Compound, Symmetry, Functional, Remark, Excess enthalpy over a mechanical mixture of Ibam ZnSiO3 and Ibam MgSiO3 [meV per atom]
Mg3ZnSi4O12, C2, PBE+D3(BJ), doubtful: it includes the strain energy of another functional's geometry, -3.341